Simulation summary

| Compound | Space group | System | Method | Remark | Result | experiment |
|---|---|---|---|---|---|---|
| epsilon-dititanium nitride | P42/mnm | neutral missing Ti atom, 24-site supercell, μ_N at the N-rich limit | optB88-vdW | doubtful: it includes the strain energy of another functional's geometry | E_f 1.51 eV | - |
| SiGe | P3m1 | (11-20) surface plane, 7.9 Å layer with hydrogen surface passivation | PBE | - | EA 3.40 eV | - |
| Na4CuPdF8 | P-1 | - | LDA | - | maximum spin magnetic moment on a single atom 0.686 μB | - |
| zinc telluride | - | Al-on-Zn substitution, substitution level 1/16 | PBE | - | lattice constant a 6.208 Å; average bond length at the dopant site (4 nearest neighbors) 2.705 Å; relative change in volume per atom 1.434 % | - |
| L11 NiCu | - | - | r2SCAN | doubtful | near-Fermi-level density of states (DOS, window half-width ≈ 0.4 eV) 0.805 states/eV per atom; spin polarisation in the vicinity of the Fermi level -39.81 %; maximum spin magnetic moment on a single atom 0.321 μB | - |
| PbSnI6 | R3 | 2D sheet, 2-layer | PBE+D3 | - | EA 5.49 eV | - |
| Gd3Sc4InO12 | P3m1 | - | PBE | - | maximum spin magnetic moment on a single atom 6.737 μB | - |
| aluminium nitride | - | (10-10) surface plane, film thickness 5.4 Å | PBEsol | - | EA 3.32 eV | AlN (wurtzite, P63mc): electron affinity 1.9 eV (298 K) |
| Al2AsSb | R3m | (11-20) surface, 6.2 Å film | WC | doubtful: it includes the strain energy of another functional's geometry | specific surface energy 0.68 J/m2 | - |
| antifluorite rubidium sulphide | Fm-3m | (111) surface plane, film thickness 4.5 Å | HSE06@PBE | - | ionization potential (IP) 3.58 eV | - |
| AuBi2 | Fm-3m | - | PBE | - | lattice constant a 7.081 Å; theoretical density 11.51 g/cm³; ⟨dNN⟩ 3.066 Å; shortest interatomic distance d_min 3.066 Å | - |
| Ga2AlAs3 | Pm | - | GFN1-xTB (tight binding) | - | V/N 23.2 Å³ per atom | - |
| Mn6Ni16P7 | Fm-3m | - | r2SCAN | - | near-Fermi-level density of states (DOS, window half-width ≈ 0.4 eV) 0.427 states/eV per atom; spin polarisation in the vicinity of the Fermi level -22.29 %; maximum spin magnetic moment on a single atom 3.846 μB | - |
| O'3-sodium nickelate | - | (100) surface plane, film thickness 5.0 Å | vdW-DF-cx | doubtful: it includes the strain energy of another functional's geometry | specific surface energy 1.20 J/m2 | - |
| ZrTiSi2 | - | (100)-oriented film, thickness t ≈ 7 Å (ordered-cell indices), Co substitution at the outermost Ti sites | PBEsol | - | work function 4.19 eV | - |
| HfZrS2Se2 | P3m1 | As substituting for S (next to 3 Hf), under +1% of biaxial strain in the (0001) plane, 1 in 8 | PBE | - | calculated occupied-unoccupied gap 0.000 eV | - |
| HfZrSSe3 | P3m1 | neutral Hf self-interstitial, +0.75% biaxial (0001) strain, 24-atom supercell, elemental reference states | PET-OMat-S+D3(BJ) (machine-learned potential) | - | E_f -1.77 eV | - |
| PdPt | P4/nmm | - | LDA | - | lattice constant a 2.744 Å; unit-cell edge length c 15.43 Å; theoretical density 17.25 g/cm³; ⟨dNN⟩ 2.726 Å; shortest interatomic distance d_min 2.714 Å | - |
| HfZrS3O | Amm2 | - | PBE | - | formation energy -1.90 eV atom⁻¹ | - |
| GeSSe | P3m1 | sheet, 2 layers | HSE06 | doubtful | EA 5.83 eV | - |
| Ta2TiC3 | I4/mmm | - | r2SCAN | - | near-Fermi-level density of states (DOS, window half-width ≈ 0.4 eV) 0.291 states/eV per atom | - |
| Re3Ni | P63/mmc | (0001) surface plane, film thickness 6.6 Å | PBE | - | ⟨dNN⟩ 2.626 Å; geometric slab thickness excluding atomic radii 4.267 Å; shortest interatomic distance d_min 2.615 Å | - |
| ScInGaAlN4 | P2/m | - | PBE | - | formation energy -0.60 eV atom⁻¹ | - |
| cubic Laves phase NbCr2 | - | neutral Cr on the Nb site, 24-site supercell | LDA | - | near-Fermi-level density of states (DOS, window half-width ≈ 0.4 eV) 1.118 states/eV per atom; spin polarisation in the vicinity of the Fermi level 11.30 %; total spin moment per cell 3.398 μB; maximum spin magnetic moment on a single atom 1.947 μB | - |
| PtAgCu2 | Pmm2 | Mn-on-Cu substitution (next to 2 Ag, 6 Cu and 4 Pt), with 25% manganese | LAK | - | near-Fermi-level density of states (DOS, window half-width ≈ 0.4 eV) 0.299 states/eV per atom; spin polarisation in the vicinity of the Fermi level -6.22 %; total spin moment per cell 4.43 μB; maximum spin magnetic moment on a single atom 4.092 μB | - |
| Ba3SrZr4O12 | Pm | - | SevenNet-l3i5 (machine-learned potential) | - | bulk modulus B 142 GPa | - |
| NbRuAl2 | I-4m2 | (100) surface, 5.9 Å film | PBEsol | - | specific surface energy 2.13 J/m2 | - |
| hafnon (hafnium orthosilicate) | - | (110) surface plane, film thickness 11.6 Å | PW91 | - | ionization potential (IP) 7.97 eV | - |
| WMoS2Te2 | Pm | - | PBE+D3(BJ) | - | lattice constant a 6.247 Å; length of lattice vector b 3.188 Å; unit-cell edge length c 12.98 Å; conventional unit-cell parameter β 100.1 ° | - |
| Fe5Ni2 | C2/m | (100) surface plane, film thickness 12.2 Å | PBE | - | magnetization M 2.02 μB per atom | - |
| MgSiO3 | Pnma | (001) surface, 9.7 Å film | PBE | - | ⟨dNN⟩ 1.825 Å; geometric slab thickness excluding atomic radii 8.980 Å; shortest interatomic distance d_min 1.667 Å | - |
| AuLi3 | Fm-3m | Pt-on-Au substitution, substitution level 1/8 | r2SCAN | - | near-Fermi-level density of states (DOS, window half-width ≈ 0.4 eV) 0.295 states/eV per atom | - |